First-principles data

When a free pair of neutral selenium and molybdenum atoms (head-on approach along the lowest potential curve found, at the stated c.m. energy) is calculated with scalar-relativistic PBE0 (remark: not checked against measurements), the distance of closest approach at 1 eV is 1.811 Å, the distance of closest approach at 3 eV is 1.739 Å, the distance of closest approach at 10 eV is 1.589 Å, the distance of closest approach at 30 eV is 1.389 Å, the distance of closest approach at 100 eV is 1.123 Å and the distance of closest approach at 300 eV is 0.871 Å. When (Gd + F)-doped rutile TiO2 (8-f.u. cell, 1 Ti replaced with Gd, 1 O replaced with F) (minimum-energy configuration among those examined, no residual stress, sp. gr. P1, rutile parent-cell axes (a ≤ b)) is calculated with r2SCAN+rVV10 (remark: not checked against measurements; undoped rutile TiO2 comes out much too soft; includes local shifts around the defects), the polar displacement parallel to a averaged over titanium sites is 0.010 Å, the average polar shift of Ti in the b direction is 0.008 Å and the polar displacement parallel to c averaged over titanium sites is 0.009 Å. We ran rev-vdW-DF2//r2SCAN+rVV10 on the reaction O-SiMe3* + [AlMe2(OiPr)]2 → O-Al2Me3(OiPr)2* + SiMe4 (inhibitor's displacement; following O-H* + SiMe3(NMe2) → O-SiMe3* + HNMe2; the grafted Si is bonded to one O of the surface) on α-cristobalite SiO2(101) surface with a single-silanol density of 4.9 nm⁻² (1.63 nm² surface cell) (remark: not checked against measurements) and found that its ΔE_ads before reaction (negative if bound) is -0.82 eV, its energy of reaction between isolated reactants and isolated products is -0.89 eV, its reaction energy from separated reactants to separated products, best site found is -0.99 eV, its reaction energy ΔE, separated reactants → adsorbed products (before desorption) is -1.16 eV and its desorption energy of the gas-phase product is 0.28 eV. When Al on Ca's site in Al4Ca (space group I4/mmm) is calculated with PBEsol + defect scattering theory (remark: not checked against measurements), the Δρ0,avg/c in the dilute limit is 8.56 μΩ cm per at.%.